First-principles data

compound; symmetry; case; method; WF [eV]
Ce2Pt2In; P4/mbm; (201) surface, ending in Pt over Ce; r2SCAN; 3.12
(0 0 1) orthorhombic Y₃Mg₅ surface; Cmmm; top layer YMg₃, then Y₂Mg₂; r2SCAN; 3.42
(1 0 0) B2 NiGa surface; Pm-3m; top layer a half layer of Ga, then Ni; r2SCAN; 4.15
Ba8Bi10O27; R-3; (01-12) surface, ending in 2 O over BaBi; r2SCAN; 3.81
(1 0 1) tetragonal Zr₉Pt₁₁ surface; I4/m; top layer Pt, then Zr and Pt; r2SCAN; 3.68
(1 0 1) orthorhombic Y₆Co₂Ga surface; Immm; top layer YCo, then 2 Y; r2SCAN; 3.35
(10-11) rhombohedral LaNi₃ surface; R-3m; top layer Ni, then La; r2SCAN; 3.14
(0001) rhombohedral Ag₆CoF₁₂ surface; R-3; top layer 3 F, then 3 F and 3 Ag; r2SCAN; 6.62
AgSn2Sb3; Cc; (11-1) surface, ending in half a plane of AgSn over Sb and Sb; r2SCAN+rVV10; 4.54
(1 0 0) zircon-type TbCrO₄ surface; -; top layer O, then TbCrO₂; r2SCAN; 5.14
Ti2V2GeSi; P4mm; (101) surface, ending in half a plane of Ti over Ti and V; r2SCAN; 3.41
(2 1 1) A15 V₃Sb surface; Pm-3n; top layer V, then VSb; r2SCAN; 4.04
(10-10) hexagonal ZrCoGa surface; P-62m; top layer ZrCoGa, then Ga; r2SCAN; 4.23
(1 0 0) alpha-Pa surface; -; top layer Pa, then Pa; r2SCAN; 3.11
(1 1 0) C15 ZrZn₂ surface; Fd-3m; top layer a half layer of Zn, then ZrZn; r2SCAN; 4.21
(0001) μ-Nb₇Co₆ surface; -; top layer 3 Co, then Nb; r2SCAN; 4.59
Ba3InGaSn2; Imm2; (001) surface, ending in Ba over Sn and In; r2SCAN; 1.81
(0 0 1) monoclinic IrSiTe surface; P2₁/c; top layer Te, then Si; r2SCAN; 4.67
(0 0 1) monoclinic AuAl surface; P2₁/m; top layer Al, then Au; r2SCAN; 4.36
Al12Si; Im-3; (100) surface, ending in 4 Al over 4 Al; r2SCAN; 4.20
(21-31) eta-Cu₂In surface; P6₃/mmc; top layer a half layer of Cu, then In; r2SCAN; 4.36
(1 0 0) tetragonal FeAl surface; P4/mmm; top layer a half layer of Fe, then Al; r2SCAN; 4.15
La2MgRuO6; R-3; (10-11) surface, ending in half a plane of Ru over O; r2SCAN; 3.81
(0 1 1) orthorhombic Sr₄Ti₄O₁₁ surface; Amm2; top layer a half layer of O, then O and Sr₂Ti₂O₂; r2SCAN; 3.37
MnCo6Al5; Cmmm; (001) surface, ending in 3 Co over 3 Al; r2SCAN; 4.47
(1 1 0) tetragonal Y₂Sc₂O surface; P4/mmm; top layer a half layer of Sc₂O, then 2 Y; r2SCAN; 2.74
fluorite-type PtAl2; Fm-3m; (111) surface, ending in Al over Pt; r2SCAN; 4.19
(1 0 0) B31 MnP surface; -; top layer a half layer of Mn, then P; r2SCAN; 4.14
(2 1 1) cubic Ba₄CaB₃N₆ surface; Im-3m; top layer 2 N (out of 3 N), then Ba₂B₂; r2SCAN; 1.80
(0 0 1) tetragonal Sr₂YRh₄Sn₃ surface; P-4m2; top layer Rh, then YSn; r2SCAN; 3.82
(1 0 1) tetragonal Th₂Ag surface; I4/mcm; top layer Th, then Ag; r2SCAN; 3.25
(0 3 1) orthorhombic Ba₈Pt₅ surface; Amm2; top layer Ba, then Ba and Pt; r2SCAN; 2.38